Within BEEF-vdW, tantalum monoboride(100) (Cmcm, No. 63) (film 4.9 angstroms in thickness) is found to have a WF of 4.39 eV. In experiments on TaB (Cmcm), the work function is 2.9 eV.

TiPdNiSn(110) (F-43m, No. 216) (film 4.4 angstroms in thickness) was studied in LDA, where its WF equals 4.64 eV.